Computed values

crystal & symmetry & system & functional & remark & surface energy γ [J/m2] \\
\hline
RhCu$_{2}$In & I-4m2 & (100) face, 3.9 Å thin film & r2SCAN+SOC & doubtful: it includes the strain energy of another functional's geometry & 1.47 \\
NbMo & Fd-3m & (111) face, 11.1 Å thin film & HISS & doubtful: it includes the strain energy of another functional's geometry & 3.20 \\
Cu2GeTe3 & Imm2 & (010) surface, 6.3 Å film & MACE-MPA-0 (machine-learned potential) & - & 0.23 \\
MgYPd & Pnma & (001) face, 8.6 Å thin film & r2SCAN meta-GGA & - & 1.21 \\
Zr$_{2}$ZnAl & Amm2 & (010) face, 10.1 Å thin film & HSE12s & doubtful: it includes the strain energy of another functional's geometry & 1.86 \\
La$_{3}$Ni$_{7}$Cu$_{2}$ & C2/m & (100) face, 4.1 Å thin film & SevenNet-0 (machine-learned potential) & - & 1.15 \\
Sc2Co2Si & Immm & (100) surface, 7.5 Å film & TM & doubtful: it includes the strain energy of another functional's geometry & 2.22 \\
CaNi2Ga & P63/mmc & (11-20) surface, 10.2 Å film & r2SCAN+rVV10 & - & 1.61 \\
Mg2Au2Ag3 & C2/m & (100) surface, 13.2 Å film & r2SCAN meta-GGA & - & 1.14 \\
Ba$_{2}$PdGe & R3m & (11-20) face, 4.5 Å thin film & WC & doubtful: it includes the strain energy of another functional's geometry & 0.70 \\
V6Fe7 & R-3m & (10-11) surface, 7.8 Å film & GGA-PBEsol & doubtful & 3.24 \\
LaScPt$_{2}$Ge$_{2}$ & P-3m1 & (10-10) face, 15.1 Å thin film & r2SCAN meta-GGA & - & 1.71 \\
Sc$_{2}$ZnN & Cmcm & (001) face, 6.6 Å thin film & HSE06 hybrid DFT & doubtful: it includes the strain energy of another functional's geometry & 1.43 \\
PbCd$_{4}$Te$_{5}$ & Imm2 & (100) face, 9.2 Å thin film & r2SCAN meta-GGA & - & 0.23 \\
NbRu$_{3}$ & I4/mmm & (100) face, 5.8 Å thin film & r2SCAN+SOC & doubtful: it includes the strain energy of another functional's geometry & 2.96 \\
La$_{2}$PTe & R3m & (11-20) face, 17.0 Å thin film & HSE06 hybrid DFT & doubtful: it includes the strain energy of another functional's geometry & 0.94 \\